Simulation summary

- Pb4S2SeTe (C2/m), (100) surface, 14.1 Å film: PBEsol ionisation energy 5.35 eV
- WSeTe (P-3m1, #164), nanosheet, 1 ML: HSE06@PBE (remark: doubtful) ionisation energy 4.77 eV
- ZnS (zinc sulfide), slab model of the (110) surface, about 10 Å thick, with selenium in place of the outermost sulfur: HSE06+D3(BJ) ionisation energy 6.32 eV
- YScN2 (P4/mmm, #123), (1 1 0) surface, 11.8-Å-thick slab: HSE03 ionisation energy 3.66 eV
- SnGeO4 (Cmmm), (010) surface, 10.0 Å film: PBE+D3 ionisation energy 7.16 eV
- In2AlPAs2 (Cm, #8), (0 1 0) surface, 4.1-Å-thick slab: HSE06 ionisation energy 5.79 eV
- SnSb2Te4, sheet, under +1% of biaxial strain in its plane: HSE06 ionisation energy 5.08 eV
- ordered In0.5Ga0.5N (P3m1, #156), (11-20) surface, 5.0-Å-thick slab: vdW-DF2 ionisation energy 5.53 eV